Simulation summary

Within LAK with a full core hole on r²SCAN geometries, an O atom (neighbours Ga at 1.85 Å (which has 4 O), Zn at 2.04 Å (3 O), Zn at 2.05 Å (5 O), In at 2.14 Å (5 O)) in low-density non-crystalline InGaZnO4 (mass density 5.53 g/cm³) (defect-free, quenched sample 3, 1 eV broadening, energy scale calibrated to ZnO's measured peak) (remark: such values missed their lab check; a learned potential made the glass) is found to have an E_onset (O K-edge, σ = 0.25 Mb) of 532.57 eV, an O K-edge absorption centroid position in the 528–548 eV window of 538.61 eV, an O K-edge XAS peak position (1st of 2 peaks) of 535.0 eV and a hν at the 2nd of 2 O K-edge absorption maxima of 539.1 eV.